First-principles data

Pca2_1 HfO2 (111) slab in vacuum (5 cation layers), polar axis along c, each face with 4 extra O in peroxide form per 45 Å² surface cell by PBEsol on r²SCAN+rVV10 geometries (remark: not checked against measurements) -> energy of the uncleaved crystal above the bulk monoclinic phase (space group P21/c) 60.0 meV per cation
Pca2_1 Hf0.5Zr0.5O2 (101) slab in vacuum (8 cation layers), polar c axis, layer-by-layer Hf/Zr ordering, 1 adsorbed HF per face per 37 Å² surface unit cell by PBEsol on r²SCAN+rVV10 geometries (remark: not checked against measurements) -> energy of the uncleaved crystal above the bulk monoclinic phase (space group P21/c) 55.2 meV per cation